Compound; Symmetry; Functional; Remark; Formation energy per atom [eV atom⁻¹]
Ti8C2N3; C2/m; vdW-DF3-opt1; doubtful: it includes the strain energy of another functional's geometry; -1.37